Computed values

α-quartz SiO2 [P3221], P on O's site, charge +1, spin 1, about C1 symmetry, nucleus: P with 2 Si at 2.21 to 2.23 Å, part of the defect and with the most spin / HSE06 (remark: the ground state is unsure) / Voronoi atomic spin population ρ: 1.549 electrons / site-projected net spin of s character (PAW sphere): 0.060 electrons / site-projected net spin of p character (PAW sphere): 0.860 electrons / d-orbital spin population in the atom's PAW sphere: -0.001 electrons
diamond cubic elemental silicon, pair made of aluminum on a lattice site and gold on a lattice site (Al_Si–Au_Si), charge -1, spin 1/2, about Cs symmetry, nucleus: Si with 4 Si at 2.35 to 2.37 Å, 2.36 Å from the atom with the most spin, mean of 2 alike / r²SCAN on HSE06 geometries / Voronoi atomic spin population ρ: 0.034 electrons
rutile tin(IV) oxide [P4_2/mnm, No. 136], iron-for-tin substitution (Fe_Sn), charge -1, spin 5/2, about D2h symmetry, nucleus: Sn with 6 O at 2.06 to 2.07 Å, 5.86 Å from the atom with the most spin, mean of 4 alike / DD-PBE0 on HSE06 geometries / Voronoi atomic spin population ρ: 0.000 electrons
zinc blende gallium monophosphide, pair made of a gallium-site vacancy and a phosphorus-site vacancy (V_Ga–V_P), charge +1, spin 1/2, about Cs symmetry, nucleus: Ga with 4 P at 2.34 to 2.38 Å, 2.35 Å from the atom with the most spin, mean of 2 alike / PBEsol on HSE06 geometries / Voronoi atomic spin population ρ: 0.016 electrons
alpha-Al2O3 [R-3c], interstitial W, charge +1, spin 1/2, about Ci symmetry, nucleus: Al with 6 O at 1.83 to 2.01 Å, 2.86 Å from the atom with the most spin, mean of 2 alike / PBEsol on HSE06 geometries / Voronoi atomic spin population ρ: 0.006 electrons
monoclinic hafnium dioxide, pair made of a lanthanum-for-hafnium substitution and an oxygen-site vacancy (La_Hf–V_O), charge -2, spin 1/2, on the O site with 3 Hf at a mean 2.08 Å, about C1 symmetry, nucleus: Hf with 7 O at 2.05 to 2.24 Å, 3.53 Å from the atom with the most spin / r²SCAN on HSE06 geometries / Voronoi atomic spin population ρ: 0.007 electrons
β-trisilicon tetranitride, pair made of a nitrogen-site vacancy and hydrogen at an interstitial site (V_N–H_i), charge -1, spin 1/2, on the N site with 3 Si at a mean 1.74 Å, about C1 symmetry, nucleus: Si with 4 N at 1.73 to 1.74 Å, 3.08 Å from the atom with the most spin / PBEsol on HSE06 geometries (remark: this charge is never the stable one) / Voronoi atomic spin population ρ: 0.016 electrons
4H-carborundum, pair made of a silicon-site vacancy and hydrogen at an interstitial site (V_Si–H_i), 4H polytype, charge -2, spin 1/2, on the quasi-cubic site of Si, about C1 symmetry, nucleus: Si with 4 C at 1.84 to 1.90 Å, 1.84 Å from the atom with the most spin / DD-PBE0 on HSE06 geometries / Voronoi atomic spin population ρ: 0.015 electrons
zinc blende GeSi, germanium-site vacancy (V_Ge), an ordered alloy, charge -1, spin 1/2, about Cs symmetry, nucleus: Ge with 4 Si at 2.40 to 2.47 Å, 5.62 Å from the atom with the most spin / r²SCAN on HSE06 geometries (remark: a lower, rearranged state exists; the state is in doubt; the ground state is unsure) / Voronoi atomic spin population ρ: 0.054 electrons
InGaZnO4 [P2/m], Zn on Ga's site, Ga and Zn ordered in rows, charge 0, spin 1/2, about Cs symmetry, nucleus: O with 1 Zn at 2.00 Å and 3 In at 2.16 to 2.17 Å, 2.89 Å from the atom with the most spin, mean of 2 alike / r²SCAN on HSE06 geometries / Voronoi atomic spin population ρ: 0.045 electrons
monoclinic ZrO2 [P21/c], Cl on O's site, charge 0, spin 1/2, on the O site with 3 Zr at a mean 2.09 Å, about C1 symmetry, nucleus: Zr with 7 O at 2.06 to 2.30 Å, 3.3 Å from the atom with the most spin / DD-PBE0 on HSE06 geometries / Voronoi atomic spin population ρ: 0.022 electrons
Si2N2O [Cmc21], C on N's site next to a vacancy of N, charge -1, spin 1/2, about C1 symmetry, nucleus: Si with 1 O at 1.66 Å, 1 N at 1.75 Å and 1 C at 1.76 Å, 2.99 Å from the atom with the most spin / PBEsol on HSE06 geometries / Voronoi atomic spin population ρ: 0.163 electrons
hafnium zirconate [Pc, No. 7], titanium-for-hafnium substitution (Ti_Hf), polar orthorhombic phase, Hf and Zr in alternate (001) planes, charge -2, spin 1, about C1 symmetry, nucleus: Zr with 7 O at 2.05 to 2.34 Å, 3.38 Å from the atom with the most spin / DD-PBE0 on HSE06 geometries / Voronoi atomic spin population ρ: 0.019 electrons
c-indium sesquioxide, pair made of a nitrogen-for-oxygen substitution and hydrogen at an interstitial site (N_O–H_i), charge +1, spin 1/2, about C1 symmetry, nucleus: In with 5 O at 2.15 to 2.23 Å and 1 N at 2.19 Å, 2.19 Å from the atom with the most spin / r²SCAN on HSE06 geometries (remark: this charge is never the stable one) / Voronoi atomic spin population ρ: -0.007 electrons